DFT results

Rh₂Cu₅(100) surface in #15, 11.4 Å thick | GGA-PBEsol | work function 4.62 eV
Mn3SnC in Pm-3m, P substituting for C, 1 in 8 | MACE-MPA-0 (machine-learned potential) | substitution energy 0.31 eV
FeGe2 in I4/mcm, In substituting for Ge, 1 in 16 | r²SCAN | density of states within about 0.4 eV of the Fermi level 0.406 states/eV per atom | spin polarisation near the Fermi level -8.66 % | largest spin moment on one atom 2.150 μB
MnAsSe in #14 | GGA-PBEsol | longitudinal speed of sound in a polycrystal 5.789 km/s | transverse speed of sound in a polycrystal 3.460 km/s | elastic Debye temperature 453.6 K
In₂AlGa₃P₄As₂ in #5 | GFN1-xTB (tight binding) | volume 23.5 Å³ per atom
FeCoZn, (110) thin film, roughly 10 angstroms thick | HSE | density of states within about 0.2 eV of the Fermi level 0.214 states/eV per atom | spin polarisation near the Fermi level 13.92 % | largest spin moment on one atom 3.208 μB
Zr₅Si₃N in #193, silicon-site germanium, 1 of 12 replaced | LDA | density of states within about 0.4 eV of the Fermi level 0.451 states/eV per atom
Li2Ba2PSb in P-6m2 | GGA-PBEsol (remark: doubtful) | mean electronic relative permittivity 10.00 | long-wavelength refractive index (mean over directions) 3.163